Simulation summary

- Mg4La2PtAg intermetallic (space group Amm2, No. 38): DFT (PBEsol) (remark: without LO-TO splitting) highest zone-center phonon 252 cm-1
- MgYPdAg intermetallic (space group F-43m, No. 216): MACE-MPA-0 (machine-learned potential) (remark: without LO-TO splitting) highest zone-center phonon 184 cm-1
- Nb5Ru6Pd intermetallic (space group Immm, No. 71): DFT (PBEsol) (remark: without LO-TO splitting) highest zone-center phonon 242 cm-1
- Nb2WMo4 intermetallic (space group Fmm2, No. 42): PET-OMAD-S (machine-learned potential) (remark: without LO-TO splitting) highest zone-center phonon 247 cm-1
- Ru2Co2NiAl5 (space group Amm2): MACE-MPA-0 (machine-learned potential) (remark: without LO-TO splitting) highest zone-center phonon 369 cm-1
- Rh2Co3 intermetallic (space group R-3m, No. 166): SevenNet-l3i5 (machine-learned potential) (remark: without LO-TO splitting) highest zone-center phonon 340 cm-1
- cadmium zinc sulfide (Cd4ZnS5) (space group Imm2, No. 44): PET-OMAD-S (machine-learned potential) (remark: without LO-TO splitting) highest zone-center phonon 307 cm-1
- RuCo2GeSi2 (space group P4mm, No. 99): DFT (PBEsol) (remark: without LO-TO splitting) highest zone-center phonon 396 cm-1